DFT results

NbNiGe (space group P4/nmm) | DFT-HSE06 (remark: doubtful: it includes the strain energy of another functional's geometry) | formation energy from the elements: -0.52 eV atom⁻¹